DFT results

| Formula | Symmetry | Case | Method | Remark | Result |
|---|---|---|---|---|---|
| alpha-Al2O3 | R-3c | Pt on Al's site, charge 0, spin 1/2, about C1 symmetry, nucleus: Al with 6 O at 1.84 to 1.99 Å, 2.81 Å from the atom with the most spin | PBEsol on HSE06 geometries | - | quadrupole coupling eQVzz/h of ²⁷Al 1.66 MHz; net spin on the atom (in its Voronoi cell) -0.001 electrons |
| wurtzite AlN | P63mc | Hf on Al's site next to Y on Al's site, charge -1, spin 1, about Cs symmetry, nucleus: Al with 4 N at 1.82 to 1.90 Å, 5.47 Å from the atom with the most spin, mean of 2 alike | HSE06 | the sign means little, as η is near 1 | quadrupole coupling eQVzz/h of ²⁷Al -4.37 MHz; field-gradient asymmetry η 0.97 |